First-principles data

HSE06 hybrid DFT run on CaCsSbBr6 (P312) finished: calculated band gap = 3.87 eV
HSE06 hybrid DFT run on RbCaCl3 (P4/mbm) finished: calculated band gap = 6.55 eV
HISS run on PdNi4, (110) film, about 9 Å thick ({100} on the underlying cubic axes), with Fe for the outermost Pd finished: calculated band gap = 0.00 eV
DFT-LDA run on CoRhSrSi2 (I-4m2) finished: calculated band gap = 0.00 eV
HSE06 hybrid DFT run on Na2AlBS4 (C2) finished: calculated band gap = 4.80 eV
DFT-LDA run on CoMgAs(010) slab (Pnma), 9.8 Å film finished: calculated band gap = 0.00 eV
DFT-LDA run on Ga3In3SeTe5 (Cm) finished: calculated band gap = 0.74 eV
r2SCAN meta-GGA run on KInSe (Cmcm), (100) surface, 12.1 Å film finished: calculated band gap = 0.00 eV
DFT (PBEsol) run on NbLa2MgO6(11-20) slab (R-3), 8.6 Å film finished: calculated band gap = 0.00 eV
r2SCAN meta-GGA run on SrBaSi (Pnma) finished: calculated band gap = 0.16 eV
HSE06 hybrid DFT run on ZnTiO3 (Cmc21), (010) surface, 13.7 Å film finished: calculated band gap = 4.02 eV [lab value: bulk ZnTiO3 (R-3): band gap = 3.1 eV]
HSE06 hybrid DFT run on IrRh2, (001) film, about 11 Å thick, with Ni for the outermost Ir finished: calculated band gap = 0.00 eV